Simulation summary

Calculations on gaseous InF(OH)2 (name: fluorodihydroxoindium) with binary-encounter-Bethe (BEB) theory on G0W0 levels//ωB97X-D3(BJ) (remark: not checked against measurements) yield an electron-impact ionization rate constant (Maxwellian EEDF, T_e = 2 eV) of 8.5e-17 m³/s, an electron-impact ionization rate constant (Maxwellian EEDF, T_e = 3 eV) of 9.6e-16 m³/s, an electron-impact ionization rate constant (Maxwellian EEDF, T_e = 5 eV) of 7.9e-15 m³/s and an electron-impact ionization rate constant (Maxwellian EEDF, T_e = 10 eV) of 4.9e-14 m³/s.
Calculations on gaseous Rh(allyl)(CO)3 (name: (allyl)tricarbonylrhodium) with binary-encounter-Bethe (BEB) theory on G0W0 levels//ωB97X-D3(BJ) (remark: not checked against measurements) yield an electron-impact ionization rate constant (Maxwellian EEDF, T_e = 2 eV) of 8.6e-16 m³/s, an electron-impact ionization rate constant (Maxwellian EEDF, T_e = 3 eV) of 5.6e-15 m³/s, an electron-impact ionization rate constant (Maxwellian EEDF, T_e = 5 eV) of 3.2e-14 m³/s and an electron-impact ionization rate constant (Maxwellian EEDF, T_e = 10 eV) of 1.6e-13 m³/s.
With binary-encounter-Bethe (BEB) theory on G0W0 levels//ωB97X-D3(BJ), we obtain for gaseous CF3CH2CF3 (name: 1,1,1,3,3,3-hexafluoropropane) (remark: not checked against measurements) an electron-impact ionization rate constant (Maxwellian EEDF, T_e = 2 eV) of 2.2e-17 m³/s, an electron-impact ionization rate constant (Maxwellian EEDF, T_e = 3 eV) of 4.1e-16 m³/s, an electron-impact ionization rate constant (Maxwellian EEDF, T_e = 5 eV) of 5.2e-15 m³/s and an electron-impact ionization rate constant (Maxwellian EEDF, T_e = 10 eV) of 4.5e-14 m³/s.
Calculations on gaseous BH2(iPr) (name: isopropylborane) with binary-encounter-Bethe (BEB) theory on G0W0 levels//ωB97X-D3(BJ) (remark: not checked against measurements) yield an electron-impact ionization rate constant (Maxwellian EEDF, T_e = 2 eV) of 1.7e-16 m³/s, an electron-impact ionization rate constant (Maxwellian EEDF, T_e = 3 eV) of 1.8e-15 m³/s, an electron-impact ionization rate constant (Maxwellian EEDF, T_e = 5 eV) of 1.4e-14 m³/s and an electron-impact ionization rate constant (Maxwellian EEDF, T_e = 10 eV) of 7.8e-14 m³/s.
Calculations on gaseous Fe(CO)4(NMe3) (name: tetracarbonyl(trimethylamine)iron) with binary-encounter-Bethe (BEB) theory on G0W0 levels//ωB97X-D3(BJ) (remark: not checked against measurements) yield an electron-impact ionization rate constant (Maxwellian EEDF, T_e = 2 eV) of 8.8e-16 m³/s, an electron-impact ionization rate constant (Maxwellian EEDF, T_e = 3 eV) of 5.3e-15 m³/s, an electron-impact ionization rate constant (Maxwellian EEDF, T_e = 5 eV) of 3.1e-14 m³/s and an electron-impact ionization rate constant (Maxwellian EEDF, T_e = 10 eV) of 1.7e-13 m³/s.
With binary-encounter-Bethe (BEB) theory on G0W0 levels//ωB97X-D3(BJ), we obtain for gaseous SnH3(NEt2) (name: (diethylamido)trihydridotin) (remark: not checked against measurements) an electron-impact ionization rate constant (Maxwellian EEDF, T_e = 2 eV) of 6e-16 m³/s, an electron-impact ionization rate constant (Maxwellian EEDF, T_e = 3 eV) of 4.5e-15 m³/s, an electron-impact ionization rate constant (Maxwellian EEDF, T_e = 5 eV) of 2.8e-14 m³/s and an electron-impact ionization rate constant (Maxwellian EEDF, T_e = 10 eV) of 1.4e-13 m³/s.
Calculations on gaseous Te(NMe2)2 (name: bis(dimethylamido)tellurium) with binary-encounter-Bethe (BEB) theory on G0W0 levels//ωB97X-D3(BJ) (remark: not checked against measurements) yield an electron-impact ionization rate constant (Maxwellian EEDF, T_e = 2 eV) of 1.4e-15 m³/s, an electron-impact ionization rate constant (Maxwellian EEDF, T_e = 3 eV) of 7.9e-15 m³/s, an electron-impact ionization rate constant (Maxwellian EEDF, T_e = 5 eV) of 4.1e-14 m³/s and an electron-impact ionization rate constant (Maxwellian EEDF, T_e = 10 eV) of 1.8e-13 m³/s.
Calculations on gaseous W(OMe)2 (name: dimethoxotungsten) with binary-encounter-Bethe (BEB) theory on G0W0 levels//ωB97X-D3(BJ) (remark: not checked against measurements; a ground state's spin is unsure) yield an electron-impact ionization rate constant (Maxwellian EEDF, T_e = 2 eV) of 2e-15 m³/s, an electron-impact ionization rate constant (Maxwellian EEDF, T_e = 3 eV) of 8.9e-15 m³/s, an electron-impact ionization rate constant (Maxwellian EEDF, T_e = 5 eV) of 3.7e-14 m³/s and an electron-impact ionization rate constant (Maxwellian EEDF, T_e = 10 eV) of 1.4e-13 m³/s.
With binary-encounter-Bethe (BEB) theory on G0W0 levels//ωB97X-D3(BJ), we obtain for gaseous TaCl5(PH3) (name: pentachloro(phosphine)tantalum) (remark: not checked against measurements) an electron-impact ionization rate constant (Maxwellian EEDF, T_e = 2 eV) of 5.5e-16 m³/s, an electron-impact ionization rate constant (Maxwellian EEDF, T_e = 3 eV) of 5.3e-15 m³/s, an electron-impact ionization rate constant (Maxwellian EEDF, T_e = 5 eV) of 3.7e-14 m³/s and an electron-impact ionization rate constant (Maxwellian EEDF, T_e = 10 eV) of 2e-13 m³/s.
With binary-encounter-Bethe (BEB) theory on G0W0 levels//ωB97X-D3(BJ), we obtain for gaseous CH2OMe (name: methoxymethyl radical) (remark: not checked against measurements) an electron-impact ionization rate constant (Maxwellian EEDF, T_e = 2 eV) of 2.6e-16 m³/s, an electron-impact ionization rate constant (Maxwellian EEDF, T_e = 3 eV) of 1.6e-15 m³/s, an electron-impact ionization rate constant (Maxwellian EEDF, T_e = 5 eV) of 9.4e-15 m³/s and an electron-impact ionization rate constant (Maxwellian EEDF, T_e = 10 eV) of 4.9e-14 m³/s.
Calculations on gaseous SbH2(OMe) (name: dihydrido(methoxo)antimony) with binary-encounter-Bethe (BEB) theory on G0W0 levels//ωB97X-D3(BJ) (remark: not checked against measurements) yield an electron-impact ionization rate constant (Maxwellian EEDF, T_e = 2 eV) of 3.1e-16 m³/s, an electron-impact ionization rate constant (Maxwellian EEDF, T_e = 3 eV) of 2.5e-15 m³/s, an electron-impact ionization rate constant (Maxwellian EEDF, T_e = 5 eV) of 1.6e-14 m³/s and an electron-impact ionization rate constant (Maxwellian EEDF, T_e = 10 eV) of 7.7e-14 m³/s.
Calculations on gaseous AlMe(dmae) (name: (2-dimethylaminoethoxo)(methyl)aluminium) with binary-encounter-Bethe (BEB) theory on G0W0 levels//ωB97X-D3(BJ) (remark: not checked against measurements) yield an electron-impact ionization rate constant (Maxwellian EEDF, T_e = 2 eV) of 1.4e-15 m³/s, an electron-impact ionization rate constant (Maxwellian EEDF, T_e = 3 eV) of 7.3e-15 m³/s, an electron-impact ionization rate constant (Maxwellian EEDF, T_e = 5 eV) of 3.6e-14 m³/s and an electron-impact ionization rate constant (Maxwellian EEDF, T_e = 10 eV) of 1.6e-13 m³/s.
With binary-encounter-Bethe (BEB) theory on G0W0 levels//ωB97X-D3(BJ), we obtain for gaseous Ga(C5Me5)Me (name: methyl(pentamethylcyclopentadienyl)gallium) (remark: not checked against measurements) an electron-impact ionization rate constant (Maxwellian EEDF, T_e = 2 eV) of 2.2e-15 m³/s, an electron-impact ionization rate constant (Maxwellian EEDF, T_e = 3 eV) of 1.2e-14 m³/s, an electron-impact ionization rate constant (Maxwellian EEDF, T_e = 5 eV) of 5.8e-14 m³/s and an electron-impact ionization rate constant (Maxwellian EEDF, T_e = 10 eV) of 2.6e-13 m³/s.
Calculations on gaseous B(O)Me (name: methyloxoboron) with binary-encounter-Bethe (BEB) theory on G0W0 levels//ωB97X-D3(BJ) (remark: not checked against measurements) yield an electron-impact ionization rate constant (Maxwellian EEDF, T_e = 2 eV) of 4.3e-17 m³/s, an electron-impact ionization rate constant (Maxwellian EEDF, T_e = 3 eV) of 5.7e-16 m³/s, an electron-impact ionization rate constant (Maxwellian EEDF, T_e = 5 eV) of 5.2e-15 m³/s and an electron-impact ionization rate constant (Maxwellian EEDF, T_e = 10 eV) of 3.4e-14 m³/s.
Calculations on gaseous Ti(NMe2)(OH) (name: (dimethylamido)(hydroxo)titanium) with binary-encounter-Bethe (BEB) theory on G0W0 levels//ωB97X-D3(BJ) (remark: not checked against measurements) yield an electron-impact ionization rate constant (Maxwellian EEDF, T_e = 2 eV) of 1.2e-15 m³/s, an electron-impact ionization rate constant (Maxwellian EEDF, T_e = 3 eV) of 5.9e-15 m³/s, an electron-impact ionization rate constant (Maxwellian EEDF, T_e = 5 eV) of 2.8e-14 m³/s and an electron-impact ionization rate constant (Maxwellian EEDF, T_e = 10 eV) of 1.2e-13 m³/s.
Calculations on gaseous Al(AsH3) (name: (arsine)aluminium) with binary-encounter-Bethe (BEB) theory on G0W0 levels//ωB97X-D3(BJ) (remark: not checked against measurements) yield an electron-impact ionization rate constant (Maxwellian EEDF, T_e = 2 eV) of 3.1e-15 m³/s, an electron-impact ionization rate constant (Maxwellian EEDF, T_e = 3 eV) of 1.2e-14 m³/s, an electron-impact ionization rate constant (Maxwellian EEDF, T_e = 5 eV) of 4e-14 m³/s and an electron-impact ionization rate constant (Maxwellian EEDF, T_e = 10 eV) of 1.3e-13 m³/s.